Computed values

| formula | space group | case | functional | computed band gap [eV] | experiment |
|---|---|---|---|---|---|
| In3Ga3Se2STe3 | - | sheet | PBE | 0.46 | - |
| orthorhombic tin(II) sulfide | Pnma, #62 | -0.5% uniaxial strain along [001] | rev-vdW-DF2 | 0.81 | unstrained SnS (Pnma): band gap = 1.1 eV |